DFT results

Within PET-OMat-S (machine-learned potential), Zr2AlN3 (I4/mmm) is found to have a formation enthalpy of -1.47 eV per atom.
Within revPBE+D3, orthorhombic ordered CdSe0.5S0.5 (Pmn2_1, No. 31) (remark: doubtful: it includes the strain energy of another functional's geometry) is found to have a formation enthalpy of -0.68 eV per atom.